1. Al₄CuPd₃La₂ (space group P-4m2), palladium-site lithium (4-fold site), substitution level 1/12: PBEsol density of states within about 0.4 eV of the Fermi level 0.726 states/eV per atom
2. Ni₁₃V₂ (space group P-1), neutral vacancy on the nickel sublattice (site 4 of 7), simulation box of 30 atoms: r²SCAN density of states within about 0.4 eV of the Fermi level 1.229 states/eV per atom